Computed values

Q: What does rev-vdW-DF2//r2SCAN+rVV10 give for the etch step (*O)SiF3 + HF(g) + HF(g) → *OH + HF(g) + SiF4(g) (HF breaking the last Si-O back bond, with a second HF as the proton's relay; once the site has reacted with 2 HF) on α-cristobalite SiO2(101) with 4.9 F per nm² (1.63 nm² cell) (remark: not checked against measurements; a lower adsorbed state, with the proton already passed, may exist)?
A: The co-adsorption energy of both molecules before reaction (negative if bound) is -0.89 eV.

Task: estimate the HSE06-D3(BJ)//r2SCAN+rVV10 with a ωB97M-V cluster correction result for the etch step (*Si)(*SiH)2SiH + HF(g) + NH3(g) → (*Si)(*SiH)2SiF + H2(g) + NH3(g) (HF replacing H, with NH3 as the proton's relay) on H-terminated Si(110) (one H per surface Si atom) (simulation box with 1.25 nm² in-plane area) (remark: not checked against measurements).
Answer: co-adsorption energy of both molecules before reaction (negative if bound) -0.81 eV, reaction energy (from the separated reactants to the separated products) -0.93 eV, reaction energy (from the separated reactants to the adsorbed products, before desorption) -1.18 eV and desorption energy of both gaseous products 0.25 eV

Q: What does HSE06-D3(BJ)//r2SCAN+rVV10 give for the etch step (*Ge)2Ge(OH)2 + H2O(g) + H2O(g) → (*Ge)Ge(OH)3 + *GeH + H2O(g) (H2O breaking the Ge-Ge back bond, with a second H2O as the proton's relay; once the site has reacted with 1 H2O) on Si0.5Ge0.5(100) 2×1 with a single H bonded to each dimer atom (periodic surface cell, 1.22 nm² in area) (remark: not checked against measurements; one random arrangement of the alloy)?
A: The co-adsorption energy of both molecules before reaction (negative if bound) is -1.02 eV, the reaction energy (from the separated reactants to the separated products) is 0.44 eV, the reaction energy (from the separated reactants to the separated products, at the best site found) is 0.30 eV, the reaction energy (from the separated reactants to the adsorbed products, before desorption) is -0.03 eV and the desorption energy of the gaseous product is 0.47 eV.

Q: What does HSE06-D3(BJ)//r2SCAN+rVV10 give for the etch step (*Ge)2(*GeH)GeH + H2O(g) + H2O(g) → (*Ge)(*GeH)GeH(OH) + *GeH + H2O(g) (H2O breaking the Ge-Ge back bond, with a second H2O as the proton's relay) on Ge(100)-(2×1), with one H on each dimer atom (1.28 nm² cell) (remark: not checked against measurements)?
A: The co-adsorption energy of both molecules before reaction (negative if bound) is -0.60 eV, the reaction energy (from the separated reactants to the separated products) is 0.84 eV, the reaction energy (from the separated reactants to the adsorbed products, before desorption) is 0.46 eV and the desorption energy of the gaseous product is 0.37 eV.

Q: What does RPBE//r2SCAN+rVV10 give for the etch step (*N)2(*NH)Si(OCH3) + HF(g) + H2O(g) → (*N)2(*NH)SiF + CH3OH(g) + H2O(g) (HF replacing OCH3, with H2O as the proton's relay) on β-Si3N4(0001) with 6.0 NH2 and 6.0 NH per nm² (1.50 nm² cell) (remark: not checked against measurements)?
A: The co-adsorption energy of both molecules before reaction (negative if bound) is -0.69 eV, the reaction energy (from the separated reactants to the separated products) is -0.88 eV, the reaction energy (from the separated reactants to the adsorbed products, before desorption) is -1.03 eV and the desorption energy of both gaseous products is 0.15 eV.